DFT results

ordered Hf0.5Zr0.5O2 [Pc], Ta_Hf–Sr_Hf complex, polar orthorhombic phase, Hf and Zr in alternate (001) planes, charge 0, spin 1/2, about C1 symmetry, nucleus: Ta with 7 O at 1.85 to 2.28 Å, part of the defect, 3.74 Å from the atom with the most spin / r2SCAN on HSE06 geometries (remark: transition-metal guests' couplings missed their lab check; this charge is never the stable one; the isotropic part lacks core polarization; in a test radical the isotropic part was over 25% off the all-electron value) / anisotropic hf constant b(¹⁸¹Ta) (defined by A∥ = a + 2b) 0.12 MHz